## bare Ru(0001) slab, HfCl4 adsorbed on a full inhibitor layer of benzenethiol (bound by PhSH → C6H5S* + ½ H2; 1.9 per nm²), less one molecule per cell,, 1.57 nm² surface unit cell, gas-phase pressure of 10 Pa
transition-state theory on optB88-vdW//r²SCAN+rVV10 results
remark: not checked against measurements; with estimated vibrations
base-10 logarithm of the equilibrium fractional coverage of the intact adsorbate at 250 °C, without reactions: 0.0

## disordered RuO2 on Ru(0001) with an OH density of 3.8 nm⁻² (ruthenium native-oxide model), reaction [C4H9S]* + MoCl5 → Cl* + [C4H9S]MoCl4 at a full inhibitor layer of butanethiol (bound by BuSH + OH* → C4H9S* + H2O; 3.8 per nm²), 1.57 nm² of surface per supercell
optB88-vdW//r²SCAN+rVV10 results
remark: not checked against measurements; an unconfirmed saddle; its electronic state is in doubt; one patch of a glass that a learned potential made
transition-state level, with the zero of energy at the separated reactants: -1.13 eV

## bare W(110) slab, reaction C2H5S* + H2 → EtSH + H* at a full inhibitor layer of ethanethiol (bound by EtSH → C2H5S* + ½ H2; 6.1 per nm²), 1.48 nm² of surface per supercell
RPBE//r²SCAN+rVV10 results
remark: r2SCAN+rVV10 missed its lab check on layers' densities and losses
reaction energy from the separated reactants to the separated products: 0.37 eV

## GaN(0001) with 0.75 ML OH + 0.25 ML H2O on the surface Ga atoms, MoO2Cl2 adsorbed, 1.05 nm² of surface per supercell
r²SCAN+rVV10 results
remark: includes a rearrangement of the surface; the polar slab has an unscreened field; the slab has a lower form
d_min(Mo_molecule–O_surface): 1.80 angstrom
d_min(O_molecule–Ga_surface): 1.88 angstrom
d_min(Cl_molecule–H_surface): 2.08 angstrom
maximum adsorption-induced Mo–Cl bond stretching in the molecule: 11 %
net Bader charge on the adsorbed molecule: -0.48 e

## a-HfO2 (6.7 OH/nm²), reaction Hf(NMe2)4 → HfC8H24N4(H)* (in which the surface's O-H bond parts, with what it took from the surface in brackets; Hf(NMe2)4 = tetrakis(dimethylamido)hafnium) at a full inhibitor layer of p-toluidine (bound by toluidine + OH* → C7H8N* + H2O; 4.2 per nm²), less one molecule per cell,, 1.19 nm² of surface per supercell
r²SCAN+rVV10 results
remark: not checked against measurements; one patch of a glass that a learned potential made
transition-state level, with the zero of energy at the separated reactants: -0.28 eV
barrier height measured from the adsorbed state: 0.67 eV
reaction energy with the products still adsorbed, referenced to the separated reactants: -0.86 eV

## Si(100)-(2×1) with one Si–NH2 and one Si–H per dimer and all Si–NH2 sites along the same edge of the row, tetrakis(dimethylamido)hafnium adsorbed on a full inhibitor layer of butanethiol (bound by BuSH + NH2* → C4H9S* + NH3; 3.4 per nm²), less one molecule per cell,, 1.18 nm² surface unit cell, gas-phase pressure of 10 Pa
transition-state theory on optB88-vdW//r²SCAN+rVV10 results
remark: not checked against measurements; with estimated vibrations
base-10 logarithm of the equilibrium fractional coverage of the intact adsorbate at 250 °C, without reactions: -5.0

## bare Co(0001) slab, tetrakis(dimethylamido)hafnium adsorbed on a full inhibitor layer of butylphosphonic acid (bound by BuPO3H2 → PC4H10O3* + ½ H2; 5.4 per nm²), 1.47 nm² of surface per supercell
r²SCAN+rVV10 results
remark: not checked against measurements
adsorption energy for molecular (undissociated) adsorption, negative if favourable: -0.58 eV

## 0.50 ML O/Mo(110) in the (2×1) phase (3-fold hollow sites), reaction MoO2Cl2 → MoO2Cl* + Cl*, 1.12 nm² of surface per supercell
rev-vdW-DF2//r²SCAN+rVV10 results
remark: r2SCAN+rVV10 missed its lab check on barriers; a lower path may exist; its electronic state is in doubt; other bonds change too; the path was followed in a higher electronic state
transition-state level, with the zero of energy at the separated reactants: -1.70 eV

## bare TiN(100) surface, reaction 2 CH3SO3* → C2H6SO3* + SO3* at a full inhibitor layer of methanesulfonic acid (bound by MeSO3H → CH3SO3* + ½ H2; 5.6 per nm²), 1.78 nm² of surface per supercell
r²SCAN+rVV10 results
d_TS(S–C) of the bond cleaved in the reaction: 2.67 angstrom
lower bound on ν_imag of the transition state: 482 cm^-1

## bare cubic-phase TaN(100) with a distortion, reaction HfCp2Cl2 → Hf(C5H5)2Cl* + Cl* (HfCp2Cl2 = dichlorobis(cyclopentadienyl)hafnium), 1.54 nm² surface unit cell, gas-phase pressure of 10 Pa
transition-state theory on rev-vdW-DF2//r²SCAN+rVV10 results
remark: this method missed its lab check on sticking probabilities; a structure isn't fully relaxed; its electronic state is in doubt; the ideal slab's distortion is peculiar to this cell; the product can fall back, so it assumes a further step that takes 1 s
log₁₀ of the net reaction rate per surface site (s⁻¹) at 150 °C, side reactions ignored: 2.5
log₁₀ of the net reaction rate per surface site (s⁻¹) at 250 °C, side reactions ignored: 2.1
log₁₀ of the net reaction rate per surface site (s⁻¹) at 350 °C, side reactions ignored: 1.7
log₁₀ of the net reaction rate per surface site (s⁻¹) at 450 °C, side reactions ignored: 1.3

## Si0.5Ge0.5(100), with OH on each dimer's Si and H on its Ge, on alternate sides of the row, reaction Ru(tmm)(CO)3 → Ru(tmm)(CO)2* + CO (Ru(tmm)(CO)3 = tricarbonyl(trimethylenemethane)ruthenium), 1.22 nm² cell
HSE06-D3(BJ)//r²SCAN+rVV10 results
remark: not checked against measurements; one random arrangement of the alloy
reaction energy with the products still adsorbed, referenced to the separated reactants: 0.52 eV
reaction energy from the separated reactants to the separated products: 0.83 eV
gaseous product desorption energy: 0.31 eV

## methylated amorphous SiO2 as a model for SiOCH, with 2.8 Si–CH3 nm⁻² and 1.4 OH nm⁻², reaction Si(NCO)4 → SiC4N4O4(CH3)* (in which the surface's Si-C bond parts, with what it took from the surface in brackets), 1.45 nm² surface unit cell, gas-phase pressure of 10 Pa
transition-state theory on ωB97M-V//r²SCAN+rVV10 results
remark: r2SCAN+rVV10 missed its lab check on sticking probabilities; one patch of a glass that a learned potential made; the slab may have a lower form; with estimated vibrations
log10 of the forward rate constant from the adsorbed state (s⁻¹) at 250 °C: -14.9

## amorphous Al2O3 with 7.2 OH per nm², reaction O-H* + InCp → O-In* + CpH (InCp = (cyclopentadienyl)indium) at a full inhibitor layer of aniline (bound by aniline + OH* → C6H6N* + H2O; 4.5 per nm²), less one molecule per cell,, 1.11 nm² cell, gas at 10 Pa
transition-state theory on optB88-vdW//r²SCAN+rVV10 results
remark: not checked against measurements; one patch of a glass that a learned potential made; the slab has a lower form; with estimated vibrations
log₁₀ of the net reaction rate per surface site (s⁻¹) at 150 °C, side reactions ignored: -3.6
log₁₀ of the net reaction rate per surface site (s⁻¹) at 250 °C, side reactions ignored: -2.9
log₁₀ of the net reaction rate per surface site (s⁻¹) at 350 °C, side reactions ignored: -2.4

## bare C54-TiSi2(001) slab, reaction [C5H7O2]* + Hf(NMe2)4 → NMe2* + [C5H7O2]Hf(NMe2)3* (Hf(NMe2)4 = tetrakis(dimethylamido)hafnium) at a full inhibitor layer of acetylacetone (enol) (bound by Hacac → C5H7O2* + H*; 2.6 per nm²), 1.57 nm² surface unit cell, gas-phase pressure of 10 Pa
transition-state theory on r²SCAN+rVV10 results
remark: not checked against measurements; from a constrained structure, not a true saddle; the slab has a lower form; with estimated vibrations
log10 of the forward rate constant from the adsorbed state (s⁻¹) at 250 °C: -8.8

## amorphous MoO3 with 4.1 OH per nm² (a model of molybdenum's native oxide), (2,4-dimethylpentadienyl)(ethylcyclopentadienyl)ruthenium adsorbed, 1.46 nm² cell, gas at 10 Pa
transition-state theory on optB88-vdW//r²SCAN+rVV10 results
remark: not checked against measurements; an electron probably moves on adsorption; its electronic state is in doubt; one patch of a glass that a learned potential made; the adsorbed molecule is an ion
base-10 logarithm of the equilibrium fractional coverage of the intact adsorbate at 250 °C, without reactions: 0.0

## β-Si3N4(0001) with 6.0 OH and 6.0 NH per nm², carrying the product of O-H* + RuCp2 → O-Ru(C5H5)* + CpH, H2 adsorbed, 1.50 nm² of surface per supercell
transition-state theory on rev-vdW-DF2//r²SCAN+rVV10 results
remark: not checked against measurements; the slab has a lower form
Arrhenius E_a for molecular desorption at 250 °C: 0.40 eV
decadic logarithm of the molecular desorption rate constant in s⁻¹ at 150 °C: 10.5
decadic logarithm of the molecular desorption rate constant in s⁻¹ at 250 °C: 11.4
decadic logarithm of the molecular desorption rate constant in s⁻¹ at 350 °C: 12.1
decadic logarithm of the molecular desorption rate constant in s⁻¹ at 450 °C: 12.5

## hydroxylated (0001) surface of hexagonal La2O3 with 10.0 OH groups per nm², reaction MoF6 → MoF5* + F*, 1.20 nm² of surface per supercell
r²SCAN+rVV10 results
remark: other bonds change too; the slab has a lower form; the surface has many forms, and lower ones may exist
Mo–O separation at the saddle point for the bond that forms: 1.75 angstrom
F–La separation at the saddle point for the bond that forms: 3.56 angstrom
d_TS(Mo–F) of the bond cleaved in the reaction: 2.44 angstrom
lower bound on ν_imag of the transition state: 123 cm^-1
zero-point correction to the activation energy measured from the separated reactants: 0.06 eV

## Cu2O(100) terminated by 5.6 bridging OH per nm² (native Cu oxide model) with the chemisorbed product of MoO2Br2 at O-H*, namely O-MoO2Br*, after HBr is eliminated, reaction MoO2Br* + H2 → MoHO2* + HBr, 1.43 nm² surface unit cell, gas-phase pressure of 10 Pa
transition-state theory on rev-vdW-DF2//r²SCAN+rVV10 results
remark: not checked against measurements
log₁₀ of the net reaction rate per surface site (s⁻¹) at 150 °C, side reactions ignored: -13.5
log₁₀ of the net reaction rate per surface site (s⁻¹) at 250 °C, side reactions ignored: -10.4
log₁₀ of the net reaction rate per surface site (s⁻¹) at 350 °C, side reactions ignored: -8.3
log₁₀ of the net reaction rate per surface site (s⁻¹) at 450 °C, side reactions ignored: -6.8

## clean CoSi2(111) terminated by a Si-Co-Si trilayer, reaction Ru(tmm)(CO)3 → Ru(tmm)(CO)2* + CO* (Ru(tmm)(CO)3 = tricarbonyl(trimethylenemethane)ruthenium) at a full inhibitor layer of aniline (bound by aniline → C6H6N* + H*; 3.6 per nm²), 1.10 nm² of surface per supercell
rev-vdW-DF2//r²SCAN+rVV10 results
remark: not checked against measurements; a structure isn't fully relaxed; from a constrained structure, not a true saddle; the true top may be higher
transition-state level, with the zero of energy at the separated reactants: 1.77 eV
barrier height measured from the adsorbed state: 2.29 eV
transition-state destabilization by the inhibitor (positive if raised), inhibited minus uninhibited surface at their respective best sites: 3.25 eV

## bare Cu(111) slab, reaction Ru(chd)(CO)3 → Ru(chd)(CO)2* + CO* (Ru(chd)(CO)3 = tricarbonyl(1,3-cyclohexadiene)ruthenium) at a full inhibitor layer of 3-hexyne (bound by hexyne → C6H9* + ½ H2; 2.7 per nm²), 1.48 nm² of surface per supercell
rev-vdW-DF2//r²SCAN+rVV10 results
remark: not checked against measurements
transition-state level, with the zero of energy at the separated reactants: 1.19 eV
barrier height measured from the adsorbed state: 1.58 eV
transition-state destabilization by the inhibitor (positive if raised), inhibited minus uninhibited surface at their respective best sites: 1.62 eV
reaction energy with the products still adsorbed, referenced to the separated reactants: 0.36 eV

## Ge(100)-2×1:H, with a single H on every dimer atom, reaction Ge-H* + MoOCl4 → Ge-(MoOCl4·H)*, 1.28 nm² of surface per supercell
HSE06-D3(BJ)//r²SCAN+rVV10 results
remark: not checked against measurements
reaction energy with the products still adsorbed, referenced to the separated reactants: -0.46 eV

## amorphous WO3 surface bearing 4.1 OH groups per square nanometer, a model of the native oxide on W metal, reaction [C2H3O2]* + MoCl5 → Cl* + [C2H3O2]MoCl4 at a full inhibitor layer of acetic acid (bound by AcOH + OH* → C2H3O2* + H2O; 3.4 per nm²), 1.46 nm² of surface per supercell
optB88-vdW//r²SCAN+rVV10 results
remark: not checked against measurements; one patch of a glass that a learned potential made
reaction energy with the products still adsorbed, referenced to the separated reactants: -0.83 eV
reaction energy from the separated reactants to the separated products: -0.02 eV

## hydroxylated rutile SnO2(110), with 4.7 terminal OH and 4.7 bridging OH per nm², tetrakis(dimethylamido)hafnium adsorbed on a full inhibitor layer of (dimethylamino)trimethylsilane (bound by SiMe3(NMe2) + H* → SiC3H9* + C2H7N; 2.3 per nm²), less one molecule per cell,, 1.29 nm² surface unit cell, gas-phase pressure of 10 Pa
transition-state theory on r²SCAN+rVV10 results
remark: not checked against measurements; sensitive to the slab's thickness; with estimated vibrations
base-10 logarithm of the equilibrium fractional coverage of the intact adsorbate at 250 °C, without reactions: -5.5